Calculated properties

SCAN predicts that a V_Si× center (site 9 of 9) in GeSi₉ (space group Cm, no. 8) (30-site supercell, μ_Si at the Si-rich limit) (remark: doubtful: it includes the strain energy of another functional's geometry) has an E_form of 4.04 eV.
DFT (PBE) predicts that a neutral Si vacancy (site 1 of 3) in Sn2CSi5 (space group Cmm2) (32-atom cell, from the pure elements) (remark: doubtful: it includes the strain energy of another functional's geometry) has an E_form of 0.50 eV.
DFT (PBE) predicts that a V_Pt× center in LiPt (space group P6̄m2, no. 187) (36-site supercell, μ_Pt at the Pt-rich limit) has an E_form of 2.29 eV.
r2SCAN+rVV10 predicts that a V_Te× center (next to 3 W) in TaWTe₄ (space group P6̄m2, no. 187) (24-atom supercell, referenced to the pure elements) (remark: doubtful: it includes the strain energy of another functional's geometry) has an E_form of 3.36 eV.